Simulation summary

At the DD-r2SCAN level, a nitrogen–hydrogen defect pair (N_O–Hᵢ) in m-HfO₂ (3-fold Hf-coordinated O site, mean distance 2.08 Å, total magnetic moment 1 μB for q = +1 and 0 μB for q = 0) (remark: one charge is never the lowest (negative U)) shows a donor level (+/0) above Ev of 1.67 eV and a donor level (+/0) below Ec of 4.91 eV.
At the G0W0 from r2SCAN + r2SCAN relaxation energies level, B on O's site in HfZrO4 (P-1) (an ordered alloy, on the 2i site with 1 Hf + 2 Zr + 1 O neighbours at a mean 2.20 Å) (remark: a charge may not be stable; the host's gap may be too narrow; not converged with the cell's size; not checked against measurements) shows an acceptor level (0/-) above Ev of 4.53 eV.
According to HSE06 hybrid DFT, the N_O defect in amorphous InGaZnO₄ with a low mass density of 5.24 g cm⁻³ (at an O site with original bond lengths of 1.84 and 1.84 Å (Ga–O) and 2.04 Å (Zn–O)) (remark: a learned potential made the glass; not checked against measurements, and a related check on crystals missed; one site in one model) has a transition level (+/-) above Ev of 1.71 eV.
At the G0W0 from r2SCAN + r2SCAN relaxation energies level, palladium in an interstitial position in cubic diamond (C) (remark: a lower state may be missing; not converged with the cell's size; less sure for a partly filled d or f shell; an unsure finite-size correction; the host's gap may be too narrow; not checked against measurements) shows a double donor level (2+/+) above Ev of 0.69 eV.